## gaseous MoEt, name: ethylmolybdenum
binary-encounter-Bethe (BEB) theory on Hartree-Fock orbitals with an ωB97M-V threshold results
remark: not checked against measurements; Hartree-Fock's electronic state may differ from DFT's
total electron-impact ionization cross section at 8 eV: 0.248 Å²
total electron-impact ionization cross section at 10 eV: 0.811 Å²
total electron-impact ionization cross section at 12 eV: 1.88 Å²
total electron-impact ionization cross section at 15 eV: 3.52 Å²
total electron-impact ionization cross section at 20 eV: 6.24 Å²
total electron-impact ionization cross section at 30 eV: 9.55 Å²